Within DFT-r2SCAN, substitutional B on the W site in amorphous Ta₄₀W₃₅Si₂₅ (mean over sites) (remark: not checked against measurements; a learned potential made the glass; some hops don't start from their lowest state; only 2 sites gave a value; sites were chosen for an easy hop of the host's atom) is found to have an E_m into a neighbouring V_W of 1.02 eV.